Calculated properties

| formula | space group | case | theory | remark | result |
|---|---|---|---|---|---|
| pristine am-Al<sub>2</sub>O<sub>3</sub> surface | - | O atom (in C2H3O2; bonded to C, and to Al of the surface) of reacted acetic acid (split into C2H3O2 (on Al) and H (on O)), coverage = 0.90/nm2 | HSE06 ΔSCF on r2SCAN+rVV10 geometries | not checked against measurements; one small patch, and a learned potential made the glass; other products may be lower | E<sub>B</sub>(O 1s) − E<sub>B</sub>(O 1s, O bonded to C in AcOH gas) -0.16 eV |
| gas-phase abstraction Nb(N(CH<sub>3</sub>)<sub>2</sub>)5 + H → Nb(CH<sub>3</sub>NCH<sub>2</sub>)(N(CH<sub>3</sub>)<sub>2</sub>)4 + H<sub>2</sub> | - | - | PW6B95-D3(BJ)//ωB97X-D3(BJ) | the same calculation in ωB97M-V missed its lab check on activation energies | ΔH‡(298 K) relative to separated reactants on the doublet surface -1.2 kJ mol⁻¹ |
| polar orthorhombic hafnium(IV) oxide | No. 29 | H<sub>i</sub>-Si<sub>Hf</sub> pair, charge 0, spin 1/2, about C1 symmetry, nucleus: O with 1 H at 1.00 Å and 3 Hf at 2.16 to 2.26 Å, 2.8 Å from the atom with the most spin | PBEsol on HSE06 geometries | this charge is never the stable one; the electron may be partly the host's own | ¹⁷O isotropic hyperfine coupling constant -60.8 MHz; ¹⁷O anisotropic hfi parameter (A∥ − a)/2 -14.3 MHz; ¹⁷O NQCC -4.99 MHz; site spin magnetisation (Voronoi-cell integration) 0.081 electrons |
| IrAl intermetallic | No. 221 | manganese diffusing by the vacancy mechanism, occupying the Al lattice site, associated with a missing Al atom | optB86b-vdW on r2SCAN geometries | the same calculation in r2SCAN missed its lab check | activation energy of diffusion at a fixed vacancy concentration 2.95 eV |
| gaseous VH(vinyl)3 | - | name: hydridotrivinylvanadium | ωB97M-V//ωB97X-D3(BJ) | - | V 3d weight in the excess-electron MO of the rearranged anion 92 %; C 2p weight in the excess-electron MO of the rearranged anion 6 %; rms radius of the added electron's orbital after rearrangement of the anion 1.2 Å |
| p(2×2)-O/Ir(111) (0.25 ML, fcc hollow) | - | C atom (in C10H10Co2O4; bonded to O and Co, and to Ir of the surface) of reacted dicobalt hexacarbonyl tert-butylacetylene (split into C10H10Co2O4 (on Ir), CO (on Ir and O) and CO2 (with O from the slab, with no bond to the surface)), coverage = 0.98/nm2 | RPBE ΔSCF on r2SCAN+rVV10 geometries | not checked against measurements; other products may be lower | core-level C 1s binding-energy shift (relative to C bonded to O and Co in gaseous CCTBA, a mean over 6 such atoms, after adding the adsorbate-free surface's work function) -1.89 eV |
| reaction Ti(N(CH3)2)3(Cp)* → Ti(N(CH3)2)3* + (Cp)* on Si-terminated C54-TiSi2(111) precovered with 3.3 N(CH3)2 per nm² | - | surface cell area 1.82 nm² | RPBE//rev-vdW-DF2 | the reactant is unbound in this method, so this means little | energy barrier for the surface reaction from the adsorbed initial state 3.86 eV |
| pristine (-111) facet of m-ZrO<sub>2</sub> | - | N atom (bonded to 2 H and N, and to Zr of the surface; donating an H bond to O) of intact adsorbed N2H4, coverage = 0.75/nm2 | r2SCAN ΔSCF on r2SCAN+rVV10 geometries | its lab check passed, but had no case like this | N 1s core ionization energy (relative to the vacuum level of the surface with no adsorbate, calibrated using one experimental peak) 406.27 eV |
| bare Pt(111) | - | surface Pt atom (bonded to 9 Pt, and to N of the adsorbate; 0.2 Å above the adsorbate-free surface's top heavy atom; one of 2 alike) beside the adsorbed product of the step Ti(NMe2)4 → Ti(NMe2)3* + NMe2*, coverage 0.94 per nm² | r2SCAN on r2SCAN+rVV10 geometries | the program warned about the relaxation's electronic state; the product may have lower forms | ground-state q<sub>Bader</sub>(Pt) 0.09 e; net Bader charge of the core-ionized platinum atom, core-hole charge included 0.13 e; range of initial-state Pt 4f7/2 core-level shifts among like atoms (max − min) 0.22 eV |
| clean (100)-oriented tungsten surface | - | one impact of a neutral 25 eV He atom, projectile launched perpendicular to the surface, aimed to miss top-layer tungsten by 1.63 Å and tungsten 1.5 Å deep by 1.06 Å, 0 K substrate, depths taken from the highest host atom, negative above it | r2SCAN molecular dynamics | one trajectory, not a mean | distance from the impinging particle to its closest neighbor after 0.4 fs of simulation time 3.52 Å; distance from the impinging particle to its closest neighbor after 2.3 fs of simulation time 2.96 Å; distance from the impinging particle to its closest neighbor after 4.1 fs of simulation time 2.45 Å; distance from the impinging particle to its closest neighbor after 6 fs of simulation time 2.01 Å; distance from the impinging particle to its closest neighbor after 8 fs of simulation time 1.71 Å; distance from the impinging particle to its closest neighbor after 10 fs of simulation time 1.66 Å |
| amorphous SiO2 between Ru(0001) electrodes with 1.1 more O per nm² | - | O vacancy (3.8 Å into the amorphous SiO2 from the electrode's outer plane; nearest its centre are Si at 1.2 Å, Si at 1.4 Å and O at 2.1 Å) in a stack | PBEsol on r2SCAN geometries | atoms' shifts narrowly missed their lab check; one small model of the interface | defect-induced initial-state O 1s binding-energy shift for one atom 3.9 Å from the defect center (higher-valued of 2 site types at that distance) -0.02 eV; initial-state Si 2p binding energy shift due to the defect, for a single atom 4.0 Å from the defect centre 0.10 eV; initial-state Si 2p binding energy shift due to the defect, for a single atom 4.1 Å from the defect centre -0.02 eV; initial-state Si 2p binding energy shift due to the defect, for a single atom 4.2 Å from the defect centre -0.02 eV |
| 4H-carborundum | - | vanadium on the silicon site next to a silicon antisite on the carbon site, 4H, charge 0, electron spin 1/2, cubic-like (k) C and Si lattice sites, roughly C1 site symmetry | HSE | - | combined contribution of all carbon atoms to the net spin magnetisation 0.00 electrons; combined contribution of all silicon atoms to the net spin magnetisation 0.04 electrons; combined contribution of all vanadium atoms to the net spin magnetisation 0.96 electrons |